{"compound": "monoclinic hafnium dioxide", "system": "pair made of In at the Hf position and Sn at the Hf position", "method": "DFT-HSE06", "remark": "the host may rearrange around In_Hf–Sn_Hf(+1); shallow levels aren't counted", "highest stable charge state q_max [e]": 1}
{"compound": "α-quartz silicon(IV) oxide", "space_group": "P3221", "system": "pair made of S at the O position and H at an interstitial site", "method": "DFT-HSE06", "remark": "the host may rearrange around S_O–H_i(+2); shallow levels aren't counted", "highest stable charge state q_max [e]": 2}
{"compound": "alpha-gallium mononitride", "system": "pair made of C at the N position and F at the N position", "method": "DFT-HSE06", "remark": "shallow levels aren't counted", "highest stable charge state q_max [e]": 2, "minimum stable charge [e]": -1}
{"compound": "monoclinic zirconium oxide", "system": "pair made of C at the O position and Nb at the Zr position", "method": "DFT-HSE06", "remark": "C_O–Nb_Zr(+7) may not be converged; shallow levels aren't counted", "highest stable charge state q_max [e]": 7}